Calculated properties

When In3Al2As5 (indium aluminum arsenide) (space group R3m, rhombohedral) (under an applied pressure of 4 GPa) is calculated with r2SCAN, the lowest optical phonon at the zone centre (negative if imaginary) is 32.99 cm⁻¹.

When InRuIrSn (space group Imm2) is calculated with HISS, the density of states within about 0.4 eV of the Fermi level is 0.300 states/eV per atom.

When Be3Hg2ZnS6 (beryllium mercury zinc sulfide) (space group P3m1, trigonal) is calculated with PBEsol, the elastic Debye temperature is 303.7 K.

We ran r2SCAN on In2PAs (space group R3m) (+2% biaxial strain in the (0001) plane) and found that its volume is 27.9 Å³/atom.

When NaTlTe2 (sodium thallium telluride) (space group P-4m2, tetragonal) is calculated with mTASK, the calculated band gap is 0.99 eV.

We ran HSE06 on PbCd3Se2S2 (space group C2, monoclinic) and found that its calculated smallest direct gap is 2.665 eV.

When Zn4S3Te (space group Cm, monoclinic) is calculated with N12 (remark: doubtful), the hole mass (harmonic mean over directions) is 0.368 m_e.

We ran PBEsol on the Co-Ir-Ni compound Co5IrNi3 (space group P31m, trigonal) and found that its net magnetic moment is 1.11 μB/atom.